DFT results

* HfZr3O8 (space group P-4m2), Y substituting for Zr (site 2 of 2), 1 in 12: MACE-MPA-0 (machine-learned potential) substitutional energy 1.04 eV
* lithium persulfide (space group P6̄2m, No. 189): GGA-PBEsol formation energy from the elements -0.95 eV atom⁻¹
* WAlN₂ (space group P3m1, No. 156): GGA-PBEsol elastic stiffness constant C13 163.4 GPa, elastic stiffness constant C33 581.1 GPa, elastic stiffness constant C44 70.45 GPa, ν (Hill average) 0.322, longitudinal wave speed cL in a polycrystal 6.608 km s⁻¹, transverse elastic wave velocity in the polycrystal 3.385 km s⁻¹
* TiNbO4 (space group I-4m2), (100) surface, 3.9 Å film: LDA work function Φ 4.14 eV
* InGa3P4 (space group R3m), neutral In vacancy, 32-atom cell: RPBE+D3 (remark: doubtful) total magnetic moment per cell 0.185 Bohr magnetons, largest on-site spin moment 0.048 Bohr magnetons
* Ta3Ga2 (space group P4/mbm): optB88-vdW density of states within about 0.4 eV of the Fermi energy 0.369 states/eV per atom
* TaW (space group Cmme): GGA-PBEsol cell volume per atom 16.5 Å3/atom
* Ba₂HfPbO₆ (space group P4/mmm, No. 123): GGA-PBEsol calculated band-gap energy 0.53 eV
* Cd2AsBr (space group P3m1), (11-20) surface, 8.3 Å film: GGA-PBEsol surface energy γ 0.32 J m⁻²
* BaSn₅(112̄0) (space group P6/mmm, No. 191), 5.3 Å thick layer: LDA calculated band-gap energy 0.00 eV; vs experimental value: bulk BaSn5 (hP6-BaSn5 type, P6/mmm): band gap 0 eV (a metal, no gap)
* ordered SnSe₀.₅S₁.₅ (space group R3̄m, No. 166), tellurium dopant on a sulfur site, sublattice concentration 1/12: GGA-PBE substitutional energy 0.63 eV
* Ti₄MoAl₃ (space group Cm, No. 8), with -3% equibiaxial strain parallel to (100) in the ordered crystal's frame: GGA-PBEsol a-axis length 10.33 angstrom, unit-cell parameter b 8.850 angstrom, lattice parameter c 2.724 angstrom